Calculated properties

Task: estimate the PBEsol+U result for Pb$_2$BiTaO$_6$ (No. 123).
Answer: electronic density of states at the Fermi level N(E$_F$) 0.194 states/eV per atom

Task: estimate the PBE+D3 result for AuBiO$_2$ (No. 99).
Answer: electronic density of states at the Fermi level N(E$_F$) 0.123 states/eV per atom

Q: What does PBE+D4 give for LiAuSe2 (C2/c)?
A: The electronic density of states at the Fermi level N(E$_F$) is 0.172 states/eV per atom.

Q: What does WC give for hexagonal close-packed Mo?
A: The electronic density of states at the Fermi level N(E$_F$) is 1.292 states/eV per atom and the average Fermi velocity is 5.289 10⁵ m/s.

Task: estimate the GGA-PBE result for ordered Si$_{0.5}$Ge$_{0.5}$ (No. 194) (at 4.5 GPa).
Answer: electronic density of states at the Fermi level N(E$_F$) 0.331 states/eV per atom

Q: What does r2SCAN+D3(BJ) give for NbTi$_3$Si$_2$Ge$_2$ (No. 6)?
A: The electronic density of states at the Fermi level N(E$_F$) is 0.582 states/eV per atom.

Task: estimate the GGA-PBEsol result for CuZnH$_3$ (No. 221) (at 6 GPa).
Answer: electronic density of states at the Fermi level N(E$_F$) 0.223 states/eV per atom

Task: estimate the GGA-PBEsol result for MnFePt$_6$ (No. 123).
Answer: electronic density of states at the Fermi level N(E$_F$) 0.781 states/eV per atom, spin polarization around the Fermi energy 7.54 % and largest local magnetic moment (spin contribution) 3.745 μ_B

Q: What does r2SCAN+SOC give for MgLi3 (P63/mmc) (remark: doubtful)?
A: The electronic density of states at the Fermi level N(E$_F$) is 0.369 states/eV per atom.

Task: estimate the PBE+D3 result for SbBPAs (R3m).
Answer: electronic density of states at the Fermi level N(E$_F$) 0.191 states/eV per atom and average Fermi velocity 6.252 10⁵ m/s

Q: What does vdW-DF give for Pd$_3$PtGe$_2$V$_2$ (No. 6)?
A: The electronic density of states at the Fermi level N(E$_F$) is 0.871 states/eV per atom, the spin polarization around the Fermi energy is 58.96 % and the largest local magnetic moment (spin contribution) is 1.534 μ_B.

Task: estimate the optB88-vdW result for moncheite (PtTe$_2$) (remark: doubtful: it relaxed to a cell whose proportions differ from the given one's by over 8%).
Answer: electronic density of states at the Fermi level N(E$_F$) 0.436 states/eV per atom and average Fermi velocity 4.722 10⁵ m/s

Task: estimate the GGA-PBE result for VRuO$_4$ (No. 65) (+2.4% uniaxial strain along [001], other dimensions held).
Answer: electronic density of states at the Fermi level N(E$_F$) 0.731 states/eV per atom, strain energy 5.961 meV/atom and uniaxial tensile stress (negative in compression) 7.578 GPa

Task: estimate the GGA-PBEsol result for bcc Fe (No. 229).
Answer: electronic density of states at the Fermi level N(E$_F$) 0.944 states/eV per atom, average Fermi velocity 4.185 10⁵ m/s, spin polarization around the Fermi energy 46.93 % and largest local magnetic moment (spin contribution) 2.102 μ_B
In experiments on it, the ordered moment is 2.2 μB (for Fe, polarized neutron diffraction).

Task: estimate the GGA-PBE result for NbW (I41/amd) (-3% biaxial strain in the (110) plane).
Answer: electronic density of states at the Fermi level N(E$_F$) 0.622 states/eV per atom, strain energy 34.39 meV/atom and mean in-plane stress (negative in compression) -11.61 GPa

Task: estimate the GGA-PBEsol result for SiTi (Fm-3m).
Answer: electronic density of states at the Fermi level N(E$_F$) 0.277 states/eV per atom and average Fermi velocity 3.394 10⁵ m/s

Task: estimate the SCAN result for Si$_4$Ge$_3$C (No. 215).
Answer: electronic density of states at the Fermi level N(E$_F$) 0.033 states/eV per atom

Q: What does r²SCAN give for a sheet of Mo$_2$ZrSe$_6$ (on the lattice of Hf2ZrSe6)?
A: The electronic density of states at the Fermi level N(E$_F$) is 0.343 states/eV per atom.

Task: estimate the GGA-PBEsol result for V2CO (R-3m) (at 3 GPa).
Answer: electronic density of states at the Fermi level N(E$_F$) 0.507 states/eV per atom and average Fermi velocity 4.319 10⁵ m/s

Q: What does LDA give for Ta2O3Se (P3m1)?
A: The electronic density of states at the Fermi level N(E$_F$) is 1.345 states/eV per atom.

Task: estimate the r²SCAN result for Pb$_2$TiVO$_6$ (No. 25).
Answer: electronic density of states at the Fermi level N(E$_F$) 0.300 states/eV per atom

Task: estimate the r²SCAN result for MnCoSb$_4$ (No. 10).
Answer: electronic density of states at the Fermi level N(E$_F$) 0.339 states/eV per atom, spin polarization around the Fermi energy -47.41 % and largest local magnetic moment (spin contribution) 2.731 μ_B

Q: What does RPBE give for ordered Zr$_{0.5}$Ti$_{0.5}$H$_2$ (No. 12)?
A: The electronic density of states at the Fermi level N(E$_F$) is 0.301 states/eV per atom.

Q: What does GGA-PBEsol give for WC-type VN (at 9 GPa)?
A: The electronic density of states at the Fermi level N(E$_F$) is 0.136 states/eV per atom and the enthalpy referenced to the rock salt (B1) polymorph is -212.7 meV/atom.